Calculated properties

According to ωB97M-V//ωB97X-D3(BJ), gaseous Ru(acac)2(NH2)2(CO) (acac: acetylacetonate) (remark: a species has a lower, rearranged form) has a ground-state multiplicity of 1.
According to r2SCAN meta-GGA, a freestanding 1.24 nm thick membrane with (010) surface orientation, made of TiSi2 (titanium silicide) (#70) (with a the shortest axis and c the longest, 18 atomic layers, both faces Si-terminated and cut 0.72 Å above the next Ti layer, with 4.9 F atoms/nm² adsorbed in an ordered layer on the top face) has a F height above the topmost atom of the film of 1.37 Å and a d_min(F_ads–Ti) of 1.80 Å.
According to r2SCAN with semicore states, a Ga atom (bonded to 5 O at 1.86 to 2.15 Å) in amorphous Ga-Zn mixed oxide with a molar Ga-to-Zn ratio of 5:1 (defect-free, quenched sample 3) (remark: such values missed their lab check; a learned potential made the glass) has a ⁷¹Ga C_Q of -15.3 MHz.
At the HSE06 hybrid DFT level, an iron–arsenic defect pair (Fe_Ga–As_N) in hexagonal GaN (charge +2, spin 5/2, about Cs symmetry, nucleus: Ga with 4 N at 1.93 to 1.96 Å, 3.27 Å from the atom with the most spin, mean of 4 alike) (remark: a state with opposed spins is lower; not HSE06's ground state) shows an e²qQ/h for ⁶⁹Ga of -8.23 MHz, an EFG asymmetry parameter η of 0.52, an integrated spin magnetization in the atom's Voronoi volume of 0.010 electrons, a site-projected net spin of s character (PAW sphere) of 0.002 electrons, a PAW-sphere p spin population of the atom of 0.005 electrons and a d-orbital spin population in the atom's PAW sphere of 0.004 electrons.